DFT results

Compound	System	Theory	Remark	Reactive chemisorption energy, gas-phase reference (negative = exothermic) [eV]
octafluorocyclobutane adsorbed on bare NiSi(010), in the setting Pnma, whose b is the shortest axis	coverage 0.89 per nm², reacted: split into C4F6 (unbound) and 2 × F (on Si), 2 C-F bonds opened	r²SCAN+rVV10	not checked against measurements; the thin slab distorts; the surface is metastable, as it has a lower form; other products may be lower	-4.18
H₂O₂-adsorbed hydroxylated m-ZrO₂ (1̄11) surface, 4.5 bridging OH groups/nm²	coverage 0.75 per nm², reacted: split into O2H (on Zr) and H (on O), 1 O-H bond opened	ωB97M-V//r²SCAN+rVV10	not checked against measurements; other products may be lower	-1.54